{"formula": "nitrogen occupying one chlorine site in a single layer of β-ZrNCl in vacuum", "xc": "dielectric-dependent range-separated hybrid r2SCAN", "remark": "such values missed their lab check", "(0/2−) level relative to the valence band maximum [eV]": 2.57, "(0/2−) level's depth below the conduction band minimum [eV]": 1.31, "(0/-2) charge transition level relative to the vacuum level [eV]": -5.40}